Calculated properties

ScPaSe4 [C2/m]; r2SCAN+rVV10; energy of formation: -1.67 eV/atom
BaGaMg₂Pt [I4mm]; r2SCAN; reflectance (450 nm): 52 %; reflectance (550 nm): 58 %; reflectance (633 nm): 66 %; reflectance (650 nm): 68 %
CuIr₅Ti₆ [Cmmm]; r2SCAN; volume: 14.7 Å³/atom
Br₆CsInSn [P312]; r2SCAN+rVV10 shifted to the HSE06 gap; refractive index at long wavelengths: 1.88; electronic permittivity: 3.54; refractive index at 589 nm: 1.95; birefringence at long wavelengths: 0.041; birefringence at 589 nm: 0.049; Abbe number: 17
Cs3Ho3PuS8 [R-3m]; r2SCAN+rVV10; electron mass (in the ab plane): 6.7 m_e
Li₆NaO₆Sb [R3̄m]; HSE06; calculated band gap: 4.68 eV
NiRuRh6 [P4/mmm], 99Ru Mössbauer spectrum; r2SCAN; isomer shift against Ru metal (Ru): -0.06 mm/s; quadrupole coupling (Ru): -0.04 mm/s; field gradient Vzz (Ru): -0.57 ×10²¹ V/m²; field gradient's asymmetry (Ru): 0.51
Br₃SmTb [C2/m]; r2SCAN+rVV10; energy of formation: -1.78 eV/atom